{"formula": "oxygen interstitial near the heterointerface of an amorphous HfO₂ film on amorphous In₃GaZn₂O₈", "case": "located 0.3 Å from interface 2 within a-In₃GaZn₂O₈, at q = 0 bonded to 1 Hf + 1 In + 1 O, at q = -2 bonded to 2 Hf + 1 In", "xc": "hybrid DFT (HSE06)", "remark": "one site in one model; its depth differs with its charge; this method missed its lab check", "a_iso (17O, atom with the most spin, q = -1) [MHz]": -52.8}
{"formula": "amorphous In-Ga-Zn-O (In:Ga:Zn = 2:1:2)", "case": "Ga atom (bonded to 4 O; 3.54 Å from the defect) at an O vacancy (charge +2; the missing O was bonded to 2 In and 1 Zn; nearest metals In at 2.2 Å, In at 2.3 Å, Zn at 2.5 Å, Zn at 2.9 Å and Ga at 3.5 Å)", "xc": "HSE06 on r2SCAN geometries", "remark": "such values missed their lab check; a learned potential made the glass", "⁷¹Ga C_Q [MHz]": 25.0}
{"formula": "clean β-Si₃N₄(101̄0) surface", "case": "Cl atom (bonded to Hf, and to Si of the surface; one of 2 alike) of intact adsorbed HfCl4, adsorbed at a surface density of 0.76 × 10¹⁴ per cm²", "xc": "PBEsol ΔSCF on r2SCAN+rVV10 geometries", "remark": "not checked against measurements; partly dissociated, with a bond stretched by over 18%; at best metastable, as a reacted form is lower", "Cl 2p3/2 binding energy shift relative to Cl bonded to Hf in gas-phase HfCl₄ [eV]": 0.04}
{"formula": "hydroxylated β-Ga2O3(010), with 5.8 terminal OH and 5.8 bridging OH per nm²", "case": "recoil ejection of H from the surface, T = 0 K, cell area A = 1.37 nm², outward recoil ⊥ surface, outermost H bound to 1 surface O", "xc": "r2SCAN+rVV10 on r2SCAN geometries", "remark": "not checked against measurements", "vertical dissociation energy for removing a neutral hydrogen atom at fixed geometry [eV]": 5.40}
{"formula": "4H-SiC", "case": "(Nᵢ–Cl_C) defect complex, 4H polytype, charge -1, spin 1/2, on the hexagonal site of C, about Cs symmetry, nucleus: N with 3 Si at 1.77 to 1.85 Å, part of the defect, 4.09 Å from the atom with the most spin", "xc": "r2SCAN on HSE06 geometries", "¹⁴N quadrupole coupling constant e²qQ/h [MHz]": -2.13, "spin density integrated over the atom's Voronoi cell [electrons]": 0.004}
{"formula": "AlP (F-43m) at a substitutional S doping level of 7.6×10²⁰ cm⁻³ (P-site dopant fraction x = 3.12%)", "case": "periodic dopants in the neutral charge state, lattice vectors of the r2SCAN-relaxed undoped host, spin-orbit effects omitted", "xc": "LAK on r2SCAN geometries", "remark": "not checked against measurements", "dopant-induced VB edge shift (host-core reference) [eV]": -0.059, "remaining spectral weight at the top of the valence band [%]": 98, "S contribution to the valence band maximum [%]": 0.8, "shift of the conduction band minimum on doping, referenced to the host atomic cores [eV]": -0.041, "spectral weight retained by the conduction band edge [%]": 99, "projection of the CBM state onto S [%]": 2.3}
{"formula": "zinc-blende GaP", "sg": "F-43m", "case": "W on Ga's site, charge +1, spin 1, about Td symmetry, nucleus: P with 4 Ga at 2.35 to 2.37 Å, 5.94 Å from the atom with the most spin, mean of 12 alike", "xc": "PBEsol on HSE06 geometries", "remark": "the isotropic part lacks core polarization; in a test radical the isotropic part was over 25% off the all-electron value", "isotropic hfcc a(³¹P) [MHz]": 5.09, "³¹P dipolar HFC A_dip (A∥ = A_iso + 2A_dip) [MHz]": 1.05}
{"formula": "adsorbed CH₃ on RhAl(110) (mixed Al/Rh termination, Al precoverage 15.8 nm⁻²)", "case": "A = 1.01 nm²", "xc": "RPBE//rev-vdW-DF2", "remark": "the same calculation in rev-vdW-DF2 missed its lab check on clean surfaces; the surface itself rearranges", "chemisorption or physisorption energy (negative if bound) [eV]": -2.09, "adsorption energy difference from the bare surface (positive if weaker) [eV]": -0.73}
{"formula": "fluorinated (101̄0)-oriented wurtzite ZnO, fluorine areal density 11.9×10¹⁴ cm⁻²", "case": "ligand transfer F* + B(NMe2)3 → NMe2* + BF(NMe2)2, which hands NMe2 to a top Zn atom (originally bonded to 4 F and 1 O), cell area 1.34 nm²", "xc": "r2SCAN+rVV10", "remark": "not checked against measurements; the surface is metastable, as it has a lower form", "reaction energy from the separated reactants to the separated products, in the surface's lowest form found [eV]": -0.77}
{"formula": "α-cristobalite SiO₂(101) surface with 4.9 single silanol groups per nm²", "case": "band of the symmetric Si-Cl stretch of Cl bonded to Si (one mode per cell) at the reacting site after the step O-SiMe3* + Si2Cl6 → O-Si(SiCl3)Cl2* + SiMe3Cl (earlier: SiMe3(NMe2) binds at O-H and loses NMe2 as HNMe2; SiCl3 = trichlorosilyl), simulation cell of 1.6 nm²", "xc": "r2SCAN+rVV10", "remark": "not checked against measurements; the product may have lower forms; less sure, as it couples to atoms that were held", "IR band intensity per simulation cell (electric field along the surface normal) [km/mol]": 0.8}
{"formula": "wurtzite GaN", "case": "(V_Ga–In_Ga) defect complex, total spin moment of 3 μB in the 0 charge state and 2 μB in the -1 charge state", "xc": "HISS", "remark": "the spin is unsure; such barriers missed their lab check, and real ones can be far lower", "electron capture barrier from Marcus theory (initial charge state 0) [eV]": 0.84, "Marcus-theory energy barrier to hole capture, initial charge -1 [eV]": 0.41}
{"formula": "180° DW on (213̄0) in wurtzite-type CuBr", "case": "array of kinks spaced 2.5 cells apart on an IDB*, wall moves as the kinks move", "xc": "DFT (PBEsol)", "remark": "not checked against measurements; the functionals may have ended in unlike forms of the wall", "domain wall formation energy (DWE) [mJ/m²]": -9}